{"formula": "oxidative addition (OA) of gaseous CH₄ to gaseous Rh(acac)(CO) giving gaseous RhH(acac)(CH₃)(CO)", "case": "acac: acetylacetonate", "xc": "PBE0-D3(BJ)//ωB97X-D3(BJ)", "remark": "the same calculation in ωB97M-V missed its lab check on transition metals' reaction enthalpies; a species has a lower, rearranged form", "enthalpy of reaction at 298 K [kJ/mol]": -32.5}
{"formula": "gas-phase ligand exchange WH2Cp2 + AlH3 → WH3Cp + AlH2Cp", "xc": "ωB97M-V//ωB97X-D3(BJ)", "remark": "not checked against measurements; a ground state's spin is unsure; strong spin-orbit coupling is left out", "enthalpy of reaction at 298 K [kJ/mol]": 239.0, "Gibbs free energy of the products relative to the reactants at 100 °C and 1 bar [kJ/mol]": 205.8, "Gibbs free energy of the products relative to the reactants at 200 °C and 1 bar [kJ/mol]": 196.7, "Gibbs free energy of the products relative to the reactants at 300 °C and 1 bar [kJ/mol]": 187.6, "Gibbs free energy of the products relative to the reactants at 400 °C and 1 bar [kJ/mol]": 178.4}
{"formula": "gas-phase reaction Ti(NEtMe)(OMe)3 → TiH(OMe)3 + MeN=CHMe", "xc": "ωB97M(2)//PBE0-D3(BJ)", "remark": "not checked against measurements", "reaction enthalpy at 298 K [kJ/mol]": 168.0}
{"formula": "gas-phase reaction PF3 + H2O → PF2(OH) + HF", "xc": "r2SCAN-D4//PBE0-D3(BJ)", "remark": "not checked against measurements", "reaction enthalpy at 298 K [kJ/mol]": 20.5}
{"formula": "gas-phase reaction Al(CH3)ClI → Al(CH3)I + Cl", "xc": "PBE0-D3(BJ)", "remark": "not checked against measurements", "reaction enthalpy at 298 K [kJ/mol]": 477.0, "ΔS_rxn (298 K, 1 bar) [J/(mol K)]": 123}
{"formula": "the gas-phase reaction InH2(OiPr) → InH + iPrOH", "xc": "ωB97M(2)//PBE0-D3(BJ)", "remark": "not checked against measurements", "reaction enthalpy at 298 K [kJ/mol]": 44.7}
{"formula": "gas-phase reaction ZnH(OMe) → ZnH2 + HCHO", "xc": "CCSD(T)//PBE0-D3(BJ)", "remark": "not checked against measurements", "reaction enthalpy at 298 K [kJ/mol]": 129.5}
{"formula": "gas-phase reaction PH2(tBu) + NH3 → PH2(NH2) + isobutane", "xc": "ωB97M-V//PBE0-D3(BJ)", "remark": "not checked against measurements", "reaction enthalpy at 298 K [kJ/mol]": 0.3, "free energy change ΔG for the reaction at 298 K, 1 bar [kJ/mol]": -5, "free energy change ΔG for the reaction at 500 K, 1 bar [kJ/mol]": -8, "free energy change ΔG for the reaction at 700 K, 1 bar [kJ/mol]": -11}
{"formula": "the gas-phase protolysis MoH2Cp2 + HI → MoH2CpI + CpH", "xc": "PW6B95-D3(BJ)//ωB97X-D3(BJ)", "remark": "the same calculation in ωB97M-V missed its lab check on transition metals' reaction enthalpies", "enthalpy of reaction at 298 K [kJ/mol]": 132.9}
{"formula": "the gas-phase abstraction MoO2I2 + SiH3 → MoO2I + SiH3I", "xc": "r2SCAN-D4//ωB97X-D3(BJ)", "remark": "the same calculation in ωB97M-V missed its lab check on transition metals' reaction enthalpies", "enthalpy of reaction at 298 K [kJ/mol]": -3.5}
{"formula": "gas-phase formation of TiHCl₃ and SiHCl₃ from TiCl₄ and SiH₂Cl₂ via ligand exchange", "xc": "PW6B95-D3(BJ)//ωB97X-D3(BJ)", "remark": "not checked against measurements", "enthalpy of reaction at 298 K [kJ/mol]": 79.7}
{"formula": "gas-phase reaction WF6 + Si(NH2)4 → W(NHSi(NH2)3)F5 + HF", "case": "second reactant: a molecular model of an amino group; surface modeled: silicon nitride", "xc": "PBE0-D3(BJ)//ωB97X-D3(BJ)", "remark": "not checked against measurements", "enthalpy of reaction at 298 K [kJ/mol]": 27.4}
{"formula": "gas-phase reaction Hf(CH3O)(MeCp)2(CH3) + C6H5OH → Hf(OC6H5)(MeCp)2(CH3) + CH3OH", "case": "second reactant: a molecular model of a phenolic hydroxyl; surface modeled: an oxidised carbon mask, or a resist", "xc": "PW6B95-D3(BJ)//ωB97X-D3(BJ)", "remark": "not checked against measurements", "enthalpy of reaction at 298 K [kJ/mol]": -16.2}
{"formula": "gas-phase reaction AlHBr2 → AlBr2 + H", "xc": "r2SCAN+rVV10//PBE0-D3(BJ)", "remark": "not checked against measurements", "reaction enthalpy at 298 K [kJ/mol]": 326.5}
{"formula": "the gas-phase silylation SiHCl3 + Si2H6 → SiH3SiHCl2 + SiH3Cl", "xc": "CCSD(T)//ωB97X-D3(BJ)", "remark": "not checked against measurements", "enthalpy of reaction at 298 K [kJ/mol]": 8.3}
{"formula": "the gas-phase reaction BiMe3 + H2O → BiMe2(OH) + CH4", "xc": "r2SCAN-D4//PBE0-D3(BJ)", "remark": "not checked against measurements", "reaction enthalpy at 298 K [kJ/mol]": -44.7}